Relaxed structures from a DFT study of Rh(CH2CHCH2)(CO)2 adsorbed on Rh(111) precovered with 6.0 NH per nm²

They can include metastable forms and reference structures, such as a clean host or a free molecule. Learned potentials proposed many of the starting structures, and made any amorphous part.

A slab (C5H11N6O2Rh65), relaxed in rev-vdW-DF2 with the first 32 atoms held:
89
Lattice="10.7803 0 0 -5.3901 9.336 0 0 0 25" pbc="T T F"
Rh 0 1.556 6
Rh 2.695 1.556 6
Rh 5.39 1.556 6
Rh 8.085 1.556 6
Rh -1.347 3.89 6
Rh 1.347 3.89 6
Rh 4.043 3.89 6
Rh 6.738 3.89 6
Rh -2.695 6.224 6
Rh 0 6.224 6
Rh 2.695 6.224 6
Rh 5.39 6.224 6
Rh -4.043 8.558 6
Rh -1.348 8.558 6
Rh 1.348 8.558 6
Rh 4.043 8.558 6
Rh 1.347 0.778 8.2
Rh 4.043 0.778 8.2
Rh 6.738 0.778 8.2
Rh 9.433 0.778 8.2
Rh 0 3.112 8.2
Rh 2.695 3.112 8.2
Rh 5.39 3.112 8.2
Rh 8.085 3.112 8.2
Rh -1.347 5.446 8.2
Rh 1.347 5.446 8.2
Rh 4.043 5.446 8.2
Rh 6.738 5.446 8.2
Rh -2.695 7.78 8.2
Rh 0 7.78 8.2
Rh 2.695 7.78 8.2
Rh 5.39 7.78 8.2
Rh 5.387 0.001 10.329
Rh 4.041 6.998 10.326
Rh 2.684 0.003 10.377
Rh 8.089 0.005 10.373
Rh -1.346 2.336 10.361
Rh 1.333 2.336 10.367
Rh 4.037 2.335 10.38
Rh 6.741 2.352 10.372
Rh -2.68 4.678 10.43
Rh 0 4.667 10.361
Rh 2.699 4.671 10.391
Rh 5.391 4.667 10.352
Rh -1.36 6.994 10.374
Rh 1.344 7.001 10.376
Rh 6.726 6.997 10.434
Rh -5.381 9.324 10.387
Rh 6.717 3.924 12.542
Rh 4.053 8.549 12.542
Rh -1.369 8.578 12.484
Rh -0.047 1.538 12.565
Rh 2.688 1.549 12.584
Rh 5.388 1.5 12.592
Rh 0.006 6.28 12.572
Rh 2.664 6.285 12.582
Rh 1.291 8.551 12.598
Rh 8.037 1.54 12.704
Rh 4.051 3.834 12.723
Rh -1.341 3.892 12.716
Rh 1.377 3.913 12.706
Rh 5.364 6.226 12.74
Rh -2.689 6.238 12.813
Rh -4.053 8.62 12.774
N 3.933 7.097 13.838
N 6.66 0.718 13.887
N 9.444 2.263 13.87
N 2.683 3.016 13.903
N 5.463 4.59 13.879
N 0.022 4.808 13.857
C -2.801 6.021 14.744
C -4.334 8.727 14.7
Rh -2.41 8.029 14.807
H 6.655 0.733 14.914
H -1.276 2.232 14.896
H 2.68 2.991 14.931
H 5.565 4.583 14.903
H 0.002 4.821 14.885
H 3.923 7.169 14.864
H 4.23 0.853 15.569
O -2.981 5.247 15.626
O -5.095 8.984 15.573
H 0.051 7.948 15.659
C 3.429 0.368 16.139
C -0.81 7.582 16.232
H 2.607 1.009 16.461
H -0.726 6.57 16.632
C -1.72 8.488 16.821
H -2.388 8.16 17.622

A slab (C5H11N6O2Rh65), relaxed in rev-vdW-DF2 with the first 32 atoms held:
89
Lattice="10.7803 0 0 -5.3901 9.336 0 0 0 25" pbc="T T F"
Rh 0 1.556 6
Rh 2.695 1.556 6
Rh 5.39 1.556 6
Rh 8.085 1.556 6
Rh -1.347 3.89 6
Rh 1.347 3.89 6
Rh 4.043 3.89 6
Rh 6.738 3.89 6
Rh -2.695 6.224 6
Rh 0 6.224 6
Rh 2.695 6.224 6
Rh 5.39 6.224 6
Rh -4.043 8.558 6
Rh -1.348 8.558 6
Rh 1.348 8.558 6
Rh 4.043 8.558 6
Rh 1.347 0.778 8.2
Rh 4.043 0.778 8.2
Rh 6.738 0.778 8.2
Rh 9.433 0.778 8.2
Rh 0 3.112 8.2
Rh 2.695 3.112 8.2
Rh 5.39 3.112 8.2
Rh 8.085 3.112 8.2
Rh -1.347 5.446 8.2
Rh 1.347 5.446 8.2
Rh 4.043 5.446 8.2
Rh 6.738 5.446 8.2
Rh -2.695 7.78 8.2
Rh 0 7.78 8.2
Rh 2.695 7.78 8.2
Rh 5.39 7.78 8.2
Rh 5.39 4.667 10.341
Rh 4.05 6.995 10.337
Rh 2.686 0.001 10.387
Rh 8.088 0.01 10.364
Rh -1.348 2.336 10.361
Rh 1.334 2.328 10.368
Rh 4.037 2.333 10.387
Rh 6.735 2.352 10.365
Rh -2.68 4.675 10.439
Rh 0.001 4.664 10.36
Rh 2.696 4.658 10.394
Rh -4.042 7.002 10.4
Rh -1.364 6.999 10.37
Rh 1.337 7 10.372
Rh 0 9.327 10.359
Rh 5.391 9.329 10.395
Rh 2.689 6.267 12.536
Rh -1.368 8.568 12.498
Rh -0.053 1.522 12.566
Rh 2.679 1.544 12.593
Rh 5.37 1.505 12.567
Rh 6.701 3.925 12.56
Rh 5.389 6.217 12.587
Rh -0.025 6.252 12.562
Rh 4.035 8.514 12.579
Rh 8.029 1.583 12.69
Rh -1.341 3.887 12.72
Rh 1.373 3.908 12.705
Rh 4.043 3.867 12.73
Rh -2.686 6.243 12.807
Rh 1.316 8.531 12.781
Rh -4.11 8.589 12.756
N 6.634 0.844 13.903
N 9.448 2.255 13.87
N 2.688 3.02 13.904
N 5.441 4.713 13.854
N 0.021 4.8 13.864
N 2.772 7.699 13.87
C -2.775 6.038 14.737
C -4.475 8.6 14.674
Rh -2.496 8.059 14.803
H 6.644 0.909 14.929
H 9.491 2.231 14.898
H 2.677 3.01 14.932
H -0.003 4.82 14.892
H 5.564 4.753 14.874
H 2.878 7.689 14.892
O 5.507 8.776 15.532
H 3.971 0.937 15.647
O -2.91 5.258 15.623
H -0.034 8.16 15.644
C 3.209 0.374 16.198
C -0.852 7.696 16.205
H 2.339 0.937 16.542
H -0.674 6.68 16.563
C -1.835 8.494 16.833
H -2.468 8.078 17.621

A slab (C5H11N6O2Rh65), relaxed in rev-vdW-DF2 with the first 32 atoms held:
89
Lattice="10.7803 0 0 -5.3901 9.336 0 0 0 25" pbc="T T F"
Rh 0 1.556 6
Rh 2.695 1.556 6
Rh 5.39 1.556 6
Rh 8.085 1.556 6
Rh -1.347 3.89 6
Rh 1.347 3.89 6
Rh 4.043 3.89 6
Rh 6.738 3.89 6
Rh -2.695 6.224 6
Rh 0 6.224 6
Rh 2.695 6.224 6
Rh 5.39 6.224 6
Rh -4.043 8.558 6
Rh -1.348 8.558 6
Rh 1.348 8.558 6
Rh 4.043 8.558 6
Rh 1.347 0.778 8.2
Rh 4.043 0.778 8.2
Rh 6.738 0.778 8.2
Rh 9.433 0.778 8.2
Rh 0 3.112 8.2
Rh 2.695 3.112 8.2
Rh 5.39 3.112 8.2
Rh 8.085 3.112 8.2
Rh -1.347 5.446 8.2
Rh 1.347 5.446 8.2
Rh 4.043 5.446 8.2
Rh 6.738 5.446 8.2
Rh -2.695 7.78 8.2
Rh 0 7.78 8.2
Rh 2.695 7.78 8.2
Rh 5.39 7.78 8.2
Rh 1.354 2.332 10.341
Rh -0.002 4.669 10.348
Rh 5.382 4.668 10.337
Rh 0.012 0.009 10.363
Rh 2.693 0.003 10.358
Rh -1.343 2.332 10.383
Rh 4.049 2.333 10.393
Rh 6.736 2.33 10.361
Rh 2.689 4.678 10.385
Rh 8.073 4.661 10.391
Rh -1.345 7.012 10.375
Rh 1.347 7 10.397
Rh 4.034 7.004 10.383
Rh 6.732 6.989 10.375
Rh 0.01 9.319 10.41
Rh 2.685 9.335 10.375
Rh 1.336 3.842 12.549
Rh 4.071 8.611 12.505
Rh -0.03 1.526 12.611
Rh 8.12 1.548 12.58
Rh -1.359 3.888 12.571
Rh 4.025 3.929 12.551
Rh -0.01 6.212 12.597
Rh 5.335 6.251 12.628
Rh -4.12 8.515 12.589
Rh 5.424 1.537 12.651
Rh 2.672 1.593 12.722
Rh 6.711 3.907 12.733
Rh -2.701 6.192 12.735
Rh 2.602 6.153 12.728
Rh -1.394 8.591 12.728
Rh 1.377 8.515 12.778
N 4.068 0.853 13.888
N 6.83 2.274 13.857
N 1.235 2.377 13.864
N 5.273 4.726 13.851
N -1.261 5.364 13.86
N -2.828 7.795 13.875
C 2.347 5.842 14.662
C 1.319 8.583 14.728
Rh 3.155 7.722 14.773
H 4.142 0.802 14.914
H 6.803 2.23 14.885
H 1.225 2.502 14.884
H 5.199 4.71 14.877
H -1.208 5.364 14.886
H -2.815 7.834 14.902
O 1.963 5.061 15.467
H 10.33 0.169 15.559
O 0.662 8.948 15.653
C 9.328 0.043 15.979
H 8.731 0.954 16.051
H 5.322 7.087 16.107
C 4.305 7.057 16.515
C 3.644 8.269 16.811
H 4.007 6.135 17.016
H 2.782 8.284 17.483

A slab (C5H11N6O2Rh65), relaxed in rev-vdW-DF2 with the first 32 atoms held:
89
Lattice="10.7803 0 0 -5.3901 9.336 0 0 0 25" pbc="T T F"
Rh 0 1.556 6
Rh 2.695 1.556 6
Rh 5.39 1.556 6
Rh 8.085 1.556 6
Rh -1.347 3.89 6
Rh 1.347 3.89 6
Rh 4.043 3.89 6
Rh 6.738 3.89 6
Rh -2.695 6.224 6
Rh 0 6.224 6
Rh 2.695 6.224 6
Rh 5.39 6.224 6
Rh -4.043 8.558 6
Rh -1.348 8.558 6
Rh 1.348 8.558 6
Rh 4.043 8.558 6
Rh 1.347 0.778 8.2
Rh 4.043 0.778 8.2
Rh 6.738 0.778 8.2
Rh 9.433 0.778 8.2
Rh 0 3.112 8.2
Rh 2.695 3.112 8.2
Rh 5.39 3.112 8.2
Rh 8.085 3.112 8.2
Rh -1.347 5.446 8.2
Rh 1.347 5.446 8.2
Rh 4.043 5.446 8.2
Rh 6.738 5.446 8.2
Rh -2.695 7.78 8.2
Rh 0 7.78 8.2
Rh 2.695 7.78 8.2
Rh 5.39 7.78 8.2
Rh 5.39 0.003 10.342
Rh 9.43 2.33 10.35
Rh 5.389 4.667 10.34
Rh 4.036 7.002 10.347
Rh 2.689 0.001 10.372
Rh 8.098 0.002 10.367
Rh 1.347 2.34 10.381
Rh 4.042 2.33 10.366
Rh 6.736 2.335 10.397
Rh -2.697 4.677 10.384
Rh -0.009 4.661 10.353
Rh 2.702 4.665 10.388
Rh -1.36 6.995 10.372
Rh 1.342 7.005 10.386
Rh 6.727 6.997 10.433
Rh -5.371 9.332 10.407
Rh 6.737 3.939 12.527
Rh -1.344 8.522 12.471
Rh 4.056 8.556 12.532
Rh 0 1.581 12.599
Rh 2.638 1.554 12.571
Rh -1.371 3.879 12.584
Rh 1.326 3.921 12.595
Rh -0.005 6.24 12.605
Rh 1.31 8.599 12.57
Rh 5.36 1.519 12.747
Rh 8.084 1.55 12.733
Rh 4.047 3.856 12.713
Rh 2.653 6.242 12.737
Rh 5.375 6.259 12.703
Rh -2.653 6.201 12.768
Rh -4.031 8.616 12.811
N 5.476 4.644 13.835
N 6.742 0.702 13.92
N 3.893 2.26 13.878
N -1.287 2.385 13.868
N 1.252 5.413 13.883
N 4.001 7.146 13.865
C -2.753 5.931 14.695
C -4.285 8.665 14.741
Rh -2.356 7.923 14.812
H 6.769 0.661 14.947
H 3.83 2.307 14.902
H -1.252 2.425 14.894
H 5.567 4.61 14.86
H 1.209 5.383 14.908
H 4.061 7.237 14.888
O -2.943 5.15 15.569
O -5.05 8.9 15.617
H 0.124 7.86 15.688
H 4.242 0.612 15.969
C -0.724 7.34 16.147
H -0.587 6.277 16.348
C 3.415 0.037 16.401
H 2.576 0.607 16.801
C -1.7 8.068 16.872
H -2.357 7.572 17.589

A slab (C5H11N6O2Rh65), relaxed in rev-vdW-DF2 with the first 32 atoms held:
89
Lattice="10.7803 0 0 -5.3901 9.336 0 0 0 25" pbc="T T F"
Rh 0 1.556 6
Rh 2.695 1.556 6
Rh 5.39 1.556 6
Rh 8.085 1.556 6
Rh -1.347 3.89 6
Rh 1.347 3.89 6
Rh 4.043 3.89 6
Rh 6.738 3.89 6
Rh -2.695 6.224 6
Rh 0 6.224 6
Rh 2.695 6.224 6
Rh 5.39 6.224 6
Rh -4.043 8.558 6
Rh -1.348 8.558 6
Rh 1.348 8.558 6
Rh 4.043 8.558 6
Rh 1.347 0.778 8.2
Rh 4.043 0.778 8.2
Rh 6.738 0.778 8.2
Rh 9.433 0.778 8.2
Rh 0 3.112 8.2
Rh 2.695 3.112 8.2
Rh 5.39 3.112 8.2
Rh 8.085 3.112 8.2
Rh -1.347 5.446 8.2
Rh 1.347 5.446 8.2
Rh 4.043 5.446 8.2
Rh 6.738 5.446 8.2
Rh -2.695 7.78 8.2
Rh 0 7.78 8.2
Rh 2.695 7.78 8.2
Rh 5.39 7.78 8.2
Rh 10.774 0.006 10.345
Rh 2.689 0.001 10.368
Rh 8.086 0.009 10.392
Rh -1.334 2.332 10.38
Rh 1.35 2.338 10.392
Rh 4.041 2.346 10.362
Rh 6.739 2.341 10.368
Rh -2.69 4.664 10.395
Rh -0.002 4.664 10.363
Rh 2.694 4.673 10.394
Rh 5.391 4.666 10.352
Rh -1.352 6.995 10.367
Rh 1.346 6.996 10.356
Rh 4.043 7.004 10.385
Rh 6.733 7.003 10.361
Rh 0.003 9.333 10.362
Rh -2.693 6.328 12.515
Rh 0.043 1.528 12.579
Rh 5.381 1.499 12.579
Rh 2.717 1.601 12.625
Rh 8.038 1.6 12.585
Rh 1.368 3.888 12.615
Rh 4.012 3.921 12.624
Rh -0.039 6.245 12.605
Rh 2.682 6.25 12.6
Rh 5.44 6.195 12.592
Rh -4.069 8.527 12.616
Rh -1.351 8.54 12.622
Rh 1.363 8.556 12.612
Rh -1.345 3.89 12.741
Rh 6.723 3.89 12.741
Rh 4.027 8.569 12.746
N 4.048 0.768 13.822
N 0.066 0.045 13.871
N 8.077 3.05 13.92
N 0.081 4.733 13.861
N 5.301 4.714 13.878
N 2.624 7.744 13.887
H 0.118 0.079 14.897
H 4.13 0.776 14.872
H 8.053 2.995 14.946
H 0.127 4.784 14.886
H 5.252 4.753 14.903
H 2.544 7.722 14.911
H -2.903 8.361 15.434
H 2.006 1.649 15.507
C -3.019 8.418 16.526
C 1.931 1.496 16.594
Rh 3.914 0.602 16.96
H -3.033 7.458 17.045
O 0.899 8.047 16.952
C -0.007 8.76 17.001
C 1.764 0.202 17.137
C 4.868 2.218 17.075
O 5.458 3.211 17.056
H 1.587 2.358 17.166
H 1.395 0.106 18.164

A slab (H6N6Rh64), relaxed in rev-vdW-DF2 with the first 32 atoms held:
76
Lattice="10.7803 0 0 -5.3901 9.336 0 0 0 25" pbc="T T F"
Rh 0 1.556 6
Rh 2.695 1.556 6
Rh 5.39 1.556 6
Rh 8.085 1.556 6
Rh -1.347 3.89 6
Rh 1.347 3.89 6
Rh 4.043 3.89 6
Rh 6.738 3.89 6
Rh -2.695 6.224 6
Rh 0 6.224 6
Rh 2.695 6.224 6
Rh 5.39 6.224 6
Rh -4.043 8.558 6
Rh -1.348 8.558 6
Rh 1.348 8.558 6
Rh 4.043 8.558 6
Rh 1.347 0.778 8.2
Rh 4.043 0.778 8.2
Rh 6.738 0.778 8.2
Rh 9.433 0.778 8.2
Rh 0 3.112 8.2
Rh 2.695 3.112 8.2
Rh 5.39 3.112 8.2
Rh 8.085 3.112 8.2
Rh -1.347 5.446 8.2
Rh 1.347 5.446 8.2
Rh 4.043 5.446 8.2
Rh 6.738 5.446 8.2
Rh -2.695 7.78 8.2
Rh 0 7.78 8.2
Rh 2.695 7.78 8.2
Rh 5.39 7.78 8.2
Rh 5.388 4.666 10.35
Rh 4.045 6.997 10.342
Rh 2.693 0.011 10.373
Rh 5.398 0 10.368
Rh 8.084 0.011 10.375
Rh 10.765 0.006 10.367
Rh -1.347 2.339 10.367
Rh 1.339 2.336 10.372
Rh 4.041 2.34 10.39
Rh 6.731 2.351 10.375
Rh -2.677 4.652 10.408
Rh 0.009 4.664 10.367
Rh 2.699 4.662 10.398
Rh -4.036 6.995 10.362
Rh -1.351 6.998 10.356
Rh 1.345 7.001 10.373
Rh -2.695 6.282 12.518
Rh 2.697 6.278 12.539
Rh -4.062 8.581 12.539
Rh -1.413 8.555 12.54
Rh -0.033 1.504 12.592
Rh 2.673 1.522 12.611
Rh 5.366 1.507 12.569
Rh 6.717 3.941 12.585
Rh -0.046 6.281 12.576
Rh 5.432 6.253 12.612
Rh 4.092 8.516 12.622
Rh 8.04 1.589 12.695
Rh -1.352 3.91 12.742
Rh 1.373 3.916 12.704
Rh 4.057 3.884 12.729
Rh 1.323 8.539 12.779
N 6.633 0.845 13.896
N 9.464 2.264 13.873
N 2.699 3.017 13.893
N 5.458 4.747 13.869
N 0.019 4.828 13.866
N 2.786 7.711 13.87
H 6.605 0.885 14.922
H -1.267 2.241 14.899
H 2.691 2.983 14.919
H 5.533 4.798 14.892
H 0.02 4.87 14.893
H 2.831 7.674 14.895
